Cu₂ZnO₄ (space group #141) / PET-OMat-S (machine-learned potential) / ΔE relative to I41/a: -46.31 meV/atom
rutile NbO2 (space group P42/mnm) / rSCAN (remark: doubtful: it includes the strain energy of another functional's geometry) / ΔE relative to I41/a: 47.56 meV/atom